First-principles data

- Y3ScO6 [R-3], +2% uniaxial strain along [11-20]: HSE06+BSE BSE refractive index at 589 nm 2.061
- Sr<sub>2</sub>FeO<sub>2</sub>Cl<sub>2</sub> [No. 139]: r2SCAN-L (remark: doubtful: it includes the strain energy of another functional's geometry) ΔE<sub>f</sub> -2.36 eV/atom
- Ge<sub>3</sub>S<sub>4</sub>Te<sub>2</sub> [No. 164], at the lattice parameters of Hf<sub>3</sub>S<sub>4</sub>Te<sub>2</sub>: rVV10 lowest optical phonon frequency at Γ (imaginary shown as negative) -30.66 cm^-1
- Zn<sub>3</sub>CoN [No. 123]: HSE06 hybrid DFT largest atomic spin magnetic moment 1.276 Bohr magnetons